Computed values

| compound | case | functional | remark | result |
|---|---|---|---|---|
| isolated Ar⁰–Au⁰ atom pair | lowest electronic state found, the interaction energy over the bare nuclei's repulsion | scalar-relativistic r2SCAN | not checked against measurements | screening function (1.3 Å apart) 0.00265; screening function (1.4 Å apart) 0.00187; screening function (1.5 Å apart) 0.00131; screening function (1.6 Å apart) 0.000906; screening function (1.8 Å apart) 0.000426; screening function (2 Å apart) 0.000197 |
| an isolated pair of neutral La atoms | lowest electronic state found, the interaction energy over the bare nuclei's repulsion | scalar-relativistic r2SCAN | not checked against measurements | screening function (0.35 Å apart) 0.0832; screening function (0.4 Å apart) 0.0654; screening function (0.45 Å apart) 0.0522; screening function (0.5 Å apart) 0.0409; screening function (0.6 Å apart) 0.0267; screening function (0.7 Å apart) 0.0187 |
| isolated O⁰–Ar⁰ atom pair | lowest electronic state found, the interaction energy over the bare nuclei's repulsion | scalar-relativistic r2SCAN | not checked against measurements | screening function (0.1 Å apart) 0.515; screening function (0.125 Å apart) 0.452; screening function (0.15 Å apart) 0.401; screening function (0.2 Å apart) 0.318; screening function (0.25 Å apart) 0.251; screening function (0.3 Å apart) 0.200 |
| isolated He⁰–Zr⁰ atom pair | lowest electronic state found, the interaction energy over the bare nuclei's repulsion | scalar-relativistic r2SCAN | not checked against measurements; r2SCAN's free Zr atom has a configuration that isn't the lowest in CCSD(T) | screening function (2 Å apart) 0.000358; screening function (2.2 Å apart) 0.000196; screening function (2.4 Å apart) 0.000139 |
| isolated Na⁰–Mg⁰ atom pair | lowest electronic state found, the interaction energy over the bare nuclei's repulsion | scalar-relativistic r2SCAN | not checked against measurements | screening function (1.4 Å apart) 0.00631; screening function (1.5 Å apart) 0.00521; screening function (1.6 Å apart) 0.00439; screening function (1.8 Å apart) 0.00319; screening function (2 Å apart) 0.00218; screening function (2.2 Å apart) 0.00136 |
| isolated Co⁰–Ta⁰ atom pair | lowest electronic state found, the interaction energy over the bare nuclei's repulsion | scalar-relativistic r2SCAN | not checked against measurements; r2SCAN's free Co atom has a configuration that isn't the lowest in CCSD(T); lacks spin-orbit coupling, which matters here | screening function (1 Å apart) 0.00437; screening function (1.1 Å apart) 0.00278; screening function (1.2 Å apart) 0.00172; screening function (1.3 Å apart) 0.000999; screening function (1.4 Å apart) 0.000528; screening function (1.5 Å apart) 0.000226 |
| isolated Sb⁰–Hf⁰ atom pair | lowest electronic state found, the interaction energy over the bare nuclei's repulsion | scalar-relativistic r2SCAN | not checked against measurements; lacks spin-orbit coupling, which matters here | screening function (1.1 Å apart) 0.00381; screening function (1.2 Å apart) 0.00274; screening function (1.3 Å apart) 0.00197; screening function (1.4 Å apart) 0.00141; screening function (1.5 Å apart) 0.00100; screening function (1.6 Å apart) 0.000701 |
| isolated N⁰–Rb⁰ atom pair | lowest electronic state found, the interaction energy over the bare nuclei's repulsion | scalar-relativistic r2SCAN | not checked against measurements | screening function (0.45 Å apart) 0.0922; screening function (0.5 Å apart) 0.0761; screening function (0.6 Å apart) 0.0536; screening function (0.7 Å apart) 0.0380; screening function (0.8 Å apart) 0.0261; screening function (0.9 Å apart) 0.0175 |
| isolated Se⁰–In⁰ atom pair | lowest electronic state found, the interaction energy over the bare nuclei's repulsion | scalar-relativistic r2SCAN | not checked against measurements | screening function (0.8 Å apart) 0.0166; screening function (0.9 Å apart) 0.0114; screening function (1 Å apart) 0.00778; screening function (1.1 Å apart) 0.00536; screening function (1.2 Å apart) 0.00372; screening function (1.3 Å apart) 0.00258 |
| isolated Mn⁰–Bi⁰ atom pair | lowest electronic state found, the interaction energy over the bare nuclei's repulsion | scalar-relativistic r2SCAN | not checked against measurements; lacks spin-orbit coupling, which matters here | screening function (1.6 Å apart) 0.000865; screening function (1.8 Å apart) 0.000376; screening function (2 Å apart) 0.000105; screening function (2.2 Å apart) -2.88e-05; screening function (2.4 Å apart) -8.66e-05 |
| an isolated pair of neutral Cl and Os atoms | lowest electronic state found, the interaction energy over the bare nuclei's repulsion | scalar-relativistic r2SCAN | not checked against measurements | screening function (0.3 Å apart) 0.121; screening function (0.35 Å apart) 0.0947; screening function (0.4 Å apart) 0.0749; screening function (0.45 Å apart) 0.0594; screening function (0.5 Å apart) 0.0474; screening function (0.6 Å apart) 0.0314 |
| an isolated pair of neutral Ru and Tl atoms | lowest electronic state found, the interaction energy over the bare nuclei's repulsion | scalar-relativistic r2SCAN | not checked against measurements | screening function (0.4 Å apart) 0.0626; screening function (0.45 Å apart) 0.0491; screening function (0.5 Å apart) 0.0391; screening function (0.6 Å apart) 0.0259; screening function (0.7 Å apart) 0.0175; screening function (0.8 Å apart) 0.0118 |
| isolated Ag⁰–Sn⁰ atom pair | lowest electronic state found, the interaction energy over the bare nuclei's repulsion | scalar-relativistic r2SCAN | not checked against measurements | screening function (0.8 Å apart) 0.0155; screening function (0.9 Å apart) 0.0109; screening function (1 Å apart) 0.00787; screening function (1.1 Å apart) 0.00567; screening function (1.2 Å apart) 0.00400; screening function (1.3 Å apart) 0.00276 |
| isolated Se⁰–Pd⁰ atom pair | lowest electronic state found, the interaction energy over the bare nuclei's repulsion | scalar-relativistic r2SCAN | not checked against measurements | screening function (1.4 Å apart) 0.00144; screening function (1.5 Å apart) 0.000869; screening function (1.6 Å apart) 0.000466; screening function (1.8 Å apart) -8.7e-06; screening function (2 Å apart) -0.000222 |
| isolated Ar⁰–Co⁰ atom pair | lowest electronic state found, the interaction energy over the bare nuclei's repulsion | scalar-relativistic r2SCAN | not checked against measurements; r2SCAN's free Co atom has a configuration that isn't the lowest in CCSD(T) | screening function (2.4 Å apart) 4.31e-05; screening function (2.6 Å apart) 1.71e-05; screening function (2.8 Å apart) 4.65e-06 |
| isolated Kr⁰–Tc⁰ atom pair | lowest electronic state found, the interaction energy over the bare nuclei's repulsion | scalar-relativistic r2SCAN | not checked against measurements | screening function (0.7 Å apart) 0.0236; screening function (0.8 Å apart) 0.0169; screening function (0.9 Å apart) 0.0122 |